Computed values

CsAsF4 (#5) | SCAN+rVV10 | electron effective mass: 1.37 m₀
Ta2NbSbO10 (#8) | SCAN (remark: doubtful) | electron effective mass: 0.73 m₀
MgCu2TiTe4 (#121) | r²SCAN (remark: doubtful) | electron effective mass: 0.64 m₀
BaSr2Lu2O6 (I4/mmm), on the lattice of BaSr2Sc2O6 | SCAN+rVV10 | electron effective mass: 1.02 m₀
C4H5BrN2O (#2), -2% biaxial strain in the (001) plane | rVV10 (remark: doubtful) | electron effective mass: 3.50 m₀
Hf2N2O (C2/m) | GGA-PBEsol | electron effective mass: 1.35 m₀
pyrochlore Ca2Ta2O7 | HSE | electron effective mass: 0.69 m₀
TlGaF6 (R-3), -1.5% biaxial strain in the (0001) plane | TASK | electron effective mass: 0.70 m₀
AuAlTe2 (#122) | GGA-PBEsol (remark: doubtful: the gap is so narrow that the bands may be inverted) | electron effective mass: 0.03 m₀
AuAsSe4 (#15) | r²SCAN | electron effective mass: 0.72 m₀
C16H11ClO (P1), +1% biaxial strain in the (001) plane | HSE06+D3(BJ) (remark: doubtful) | electron effective mass: 5.42 m₀
CsRbCa2P2 (P4mm) | r²SCAN | electron effective mass: 0.30 m₀